Ge1 Si1 Ti1 (space group No. 13), -1.5% biaxial strain in the (010) plane
functional: PET-OMAD-S (machine-learned potential)
mean atomic volume: 14.3 A^3/atom

As1 In4 N1 P2 (space group No. 121)
functional: DFT (r2SCAN)
formation enthalpy: -0.21 eV atom⁻¹

nickel nitride (space group No. 182), +0.5% uniaxial strain along [1-100]
functional: hybrid DFT (HSE06)
theoretical energy gap: 0.00 eV

Ga1 Hg5 Mn2 (space group No. 55)
functional: MS0
remark: not the ground state; doubtful: the cells may differ in a second way, such as a distortion that only some of them made, so their differences needn't come from the stated change
DOS within ~0.4 eV of EF: 0.457 states/eV per atom
maximum site-projected spin moment: 3.903 μ_B

Al2 Cu1 Ir2 Mn1 Zr2 (space group No. 115), P-4m2 order with 100% unlike pairs
functional: DFT (r2SCAN)
theoretical energy gap: 0.00 eV

Cd1 In1 Sb1 Se1 (space group No. 160)
functional: DFT (r2SCAN)
mean atomic volume: 32.2 A^3/atom

Bi6 O12 Te1 (space group No. 148)
functional: DFT (PBEsol)
bulk modulus B: 103 GPa

Au2 In1 Pd7 Sn2 (space group No. 8), at 10 GPa
functional: DFT (PBEsol)
DOS within ~0.4 eV of EF: 0.403 states/eV per atom